DFT results

Crystal, Space group, Theory, B_0 [GPa]
SrMg5Pd2, Immm, SevenNet-0 (machine-learned potential), 46
Sc3RhNi2, P4/mmm, HSE06, 125
Ca2InSbO6, C2/m, MACE-MPA-0 (machine-learned potential), 136
KHSe, R3m, HSE06, 13